[PBEsol+DMFT] CrRuFeGe (R3m): long-time d-shell moment in the paramagnet (maximum over sites) = 2.285 μB, instantaneous d-shell moment (maximum over sites) = 2.784 μB
[PBEsol] ordered In0.8Ga0.2P (I-4m2): electron effective mass = 0.06 mₑ
[r²SCAN] C40 NbSi2, (0001) face, thickness t = 8.8 Å: avg. NN distance rNN = 2.568 Å, separation of the film's two opposite outermost atomic planes = 6.603 Å, closest atom–atom distance = 2.546 Å
[PBEsol] BaAl2Si2 (I4/mmm), neutral Si vacancy, 25-atom cell: density of states within about 0.4 eV of the Fermi energy = 0.335 states/eV per atom